Simulation summary

löllingite (iron diarsenide), at 2 GPa | r2SCAN | calculated smallest direct gap 0.686 eV